crystal & space group & system & method & result \\
\hline
Mg2Ti2Ir2InAl & P-4m2 & -0.5% biaxial strain in the (001) plane & DFT-r2SCAN & onset of strong absorption (10 per μm) 1.494 eV; reflectance at 589 nm 58.26 %; refractive index at 589 nm 5.546; extinction coefficient at 589 nm 3.209; refractive index at 193 nm 1.530; extinction coefficient at 193 nm 2.174 \\
LaLi$_{2}$Au$_{3}$ & P4/mmm & - & DFT (LDA) & density of states within about 0.2 eV of the Fermi level 0.529 states/eV per atom \\
ScAgHfSe4 & Imma & - & PBE0 & calculated band gap 1.79 eV \\
Cu3Ag & Pmmn & - & DFT-r2SCAN & calculated band gap 0.00 eV \\
PbB2ZrO6 & R-3 & - & DFT (LDA) & volume 12.0 Å³ per atom \\
SnGeSe$_{2}$ & C2 & - & PET-OMAD-S (machine-learned potential) & energy of formation -0.33 eV per atom \\
AuCuFe2O4 & P-6m2 & +2.4% biaxial strain in the (0001) plane & DFT (LDA) & density of states within about 0.2 eV of the Fermi level 1.183 states/eV per atom; spin polarisation near the Fermi level -28.29 %; largest spin moment on one atom 3.421 μB \\
IrPtNi$_{2}$Al$_{4}$ & R$\bar{3}$m & - & HISS+SOC & calculated band gap 0.00 eV \\